formula	space group	case	method	calculated band gap [eV]
La5Ag3 (110)	P4/mmm, #123	d_slab = 5.3 Å	HSEsol	0.00
Na2PtSe2	Cmc21	(100) surface, 3.7 Å film	GGA-PBEsol	1.08